First-principles data

Q: What does r2SCAN give for crystalline Al3W on amorphous Al2O3 with 2 O/nm² between them (remark: a learned potential made the glass)?
A: The workfunction of the detached gate metal is 4.326 eV and the unrelaxed interfacial separation energy per unit area is 1.919 J m⁻².

Task: estimate the r2SCAN result for crystalline Hf3TiN4 on amorphous Al2O3 with 7 O/nm² between them (remark: a learned potential made the glass).
Answer: workfunction of the detached gate metal 4.973 eV

Q: What does r2SCAN give for the interface between crystalline Zr$_3$TiN$_4$ and alumina (remark: a learned potential made the glass)?
A: The workfunction of the detached gate metal is 2.354 eV and the unrelaxed interfacial separation energy per unit area is 1.628 J m⁻².

Task: estimate the r2SCAN result for Ir3Ta on amorphous ZrO2 (remark: a learned potential made the glass).
Answer: workfunction of the detached gate metal 4.598 eV and unrelaxed interfacial separation energy per unit area 2.766 J m⁻²

Task: estimate the r2SCAN result for largely disordered RuY on amorphous ZrO2 with 4.5 O/nm² between them (remark: a learned potential made the glass).
Answer: workfunction of the detached gate metal 3.332 eV

Q: What does r2SCAN give for the interface between largely disordered Au$_3$Hf and hafnium silicate, with 4.5 O/nm² at the interface (remark: a learned potential made the glass)?
A: The workfunction of the detached gate metal is 5.009 eV.

Q: What does r2SCAN give for the interface between crystalline HfTaN$_2$ and zirconia, with 7 O/nm² at the interface (remark: a learned potential made the glass)?
A: The workfunction of the detached gate metal is 5.608 eV.

Q: What does r2SCAN give for the interface between crystalline W$_3$NbC$_4$ and alumina, with 7 O/nm² at the interface (remark: a learned potential made the glass)?
A: The workfunction of the detached gate metal is 5.480 eV.

Task: estimate the r2SCAN result for the interface between InNi and alumina (remark: a learned potential made the glass).
Answer: workfunction of the detached gate metal 4.122 eV and unrelaxed interfacial separation energy per unit area 0.402 J m⁻²

Task: estimate the r2SCAN result for the interface between crystalline Hf$_3$Mo and hafnium oxide, with 4.5 O/nm² at the interface (remark: a learned potential made the glass).
Answer: workfunction of the detached gate metal 4.110 eV and unrelaxed interfacial separation energy per unit area 3.605 J m⁻²

Q: What does r2SCAN give for crystalline Mo3TiN4 on amorphous ZrO2 with 4.5 O/nm² between them (remark: a learned potential made the glass)?
A: The workfunction of the detached gate metal is 5.917 eV.

Q: What does r2SCAN give for crystalline Hf on amorphous HfSiO4 with 4.5 O/nm² between them (remark: a learned potential made the glass)?
A: The workfunction of the detached gate metal is 4.040 eV and the unrelaxed interfacial separation energy per unit area is 2.454 J m⁻².